Within transition-state theory on HSE06-D3(BJ)//r2SCAN+rVV10, the reaction OH* + CF3COOH → O2CCF3* + H2O (surface group's replacement) on amorphous SiO2 with 4.1 OH/nm² (slab model with a 1.45 nm² lateral cell) (remark: not checked against measurements; one patch of a glass that a learned potential made) is found to have a common logarithm of the barrier-crossing frequency per free site, in s⁻¹, from the gas at 1 Torr and 100 °C of -3.9, a common logarithm of the barrier-crossing frequency per free site, in s⁻¹, from the gas at 1 Torr and 200 °C of -3.3, a common logarithm of the barrier-crossing frequency per free site, in s⁻¹, from the gas at 1 Torr and 300 °C of -2.9, a common logarithm of the barrier-crossing frequency per free site, in s⁻¹, from the gas at 1 Torr and 400 °C of -2.6, a log10[k(100 °C)/s⁻¹], starting from the adsorbed state of -3.8 and a log10[k(200 °C)/s⁻¹], starting from the adsorbed state of -0.6.
The reaction GeH3SiH3(g) → GeH3* + SiH3* (dissociative adsorption) at two bonded surface atoms (bare Si and bare Si) on (110)-oriented Si with an otherwise H-saturated surface (simulation box cross-sectional area: 1.25 nm2) was studied in transition-state theory on HSE06-D3(BJ)//r2SCAN+rVV10 with a ωB97M-V cluster correction (remark: r2SCAN+rVV10 missed its lab check on barriers; a lower path may exist), where its common logarithm of the reaction rate in s⁻¹ per open site under 1 Torr of reactant gas at 400 °C equals -1.4, its common logarithm of the reaction rate in s⁻¹ per open site under 1 Torr of reactant gas at 600 °C equals -0.8, its common logarithm of the reaction rate in s⁻¹ per open site under 1 Torr of reactant gas at 800 °C equals -0.3, its common logarithm of the reaction rate in s⁻¹ per open site under 1 Torr of reactant gas at 1000 °C equals 0.0, its base-10 log of the elementary-step rate constant, in s⁻¹, from the adsorbed initial state at 400 °C equals 5.6 and its base-10 log of the elementary-step rate constant, in s⁻¹, from the adsorbed initial state at 600 °C equals 7.1.
Within transition-state theory on RPBE//r2SCAN+rVV10, the reaction SiH3CH3(g) → SiH3* + CH3* (dissociative adsorption) at neighbouring atoms of two dimers in one row (bare Ge and bare Ge) on Si(001)-(2×1) with all other surface sites capped by H (slab model with a 2.36 nm² lateral cell) (remark: r2SCAN+rVV10 missed its lab check on barriers) is found to have a common logarithm of the barrier-crossing frequency per free site, in s⁻¹, from the gas at 1 Torr and 400 °C of -9.0, a common logarithm of the barrier-crossing frequency per free site, in s⁻¹, from the gas at 1 Torr and 600 °C of -6.5, a common logarithm of the barrier-crossing frequency per free site, in s⁻¹, from the gas at 1 Torr and 800 °C of -4.9 and a common logarithm of the barrier-crossing frequency per free site, in s⁻¹, from the gas at 1 Torr and 1000 °C of -3.8.